DFT results

Crystal & Space group & Method & Remark & Result \\
\hline
chalcopyrite BeSiAs2 & - & r²SCAN+SOC & - & undoped Seebeck coefficient (600 K) -64 μV/K; undoped Seebeck coefficient (900 K) -34 μV/K \\
CaCdSn & P-62m & r²SCAN+SOC & The undoped crystal's own electrons and holes change the coefficient by 10 μV/K or more up to 10²⁰ per cm³ at 300 K, up to 10²⁰ at 600 K and up to 10²⁰ at 900 K, and the second set's often at heavier doping and lower temperature too. Those values, of which some even have their sign reversed, hang on the overlap, and on giving electrons and holes the same relaxation time. r2SCAN can close a real gap. HSE06 gives these bands no gap & undoped Seebeck coefficient (a, 300 K) -87 μV/K; undoped Seebeck coefficient (a, 600 K) -101 μV/K; undoped Seebeck coefficient (a, 900 K) -97 μV/K; undoped Seebeck coefficient (c, 300 K) -22 μV/K; undoped Seebeck coefficient (c, 600 K) -26 μV/K; undoped Seebeck coefficient (c, 900 K) -30 μV/K \\